We ran rev-vdW-DF2 on Cp adsorbed on Si-terminated hexagonal MoSi2(10-11) and found that its shortest bond from adsorbate C to surface Si is 1.99 Å and its longest C-C bond length within the adsorbate is 1.51 Å.